formula & space group & functional & volume [Å³/atom] \\
\hline
TiNbFe2 & #123 & r²SCAN & 14 \\
Y2Ga2Si & #12 & r²SCAN & 21 \\
MgRhAs & #189 & r²SCAN & 16 \\
C12H9N2O5PV & #11 & r²SCAN+rVV10 & 10 \\
Zn2Ga2Sn & I4/mmm & r²SCAN & 19 \\
Li2ThSnSe4 & #10 & r²SCAN+rVV10 & 25 \\
CaMg3Au2 & #26 & r²SCAN & 22 \\
HfAu6Zn6 & #191 & r²SCAN & 16 \\
Rb2YBiTe4 & #10 & r²SCAN+rVV10 & 38 \\
LaAu10Zn2 & #69 & r²SCAN & 19 \\
Cs2TlCuBr4 & #63 & r²SCAN+rVV10 & 46 \\
CaPt2Zn2 & #139 & r²SCAN & 18 \\
Ba8RhAu2Sb & #10 & r²SCAN & 49 \\
LiAgYCl5 & #15 & r²SCAN+rVV10 & 25 \\
Ti2Co2RhIrAl2 & #115 & r²SCAN & 13 \\
CsRb2WCl8 & #2 & r²SCAN+U+rVV10 & 31 \\
VAlGe & #153 & r²SCAN & 15 \\
Li7Ge2 & Cmmm & r²SCAN & 15 \\
CoFeS4 & P2/m & r²SCAN & 14 \\
RbPuGeSe3 & #11 & r²SCAN+rVV10 & 32 \\
Cs3(NH3)4H3 & #220 & r²SCAN & 13 \\
Y4SbP2 & Cmcm & r²SCAN+rVV10 & 26 \\
Rb2SiH2F4 & #12 & r²SCAN & 15 \\
Y2Au3Ga6 & #189 & r²SCAN & 20 \\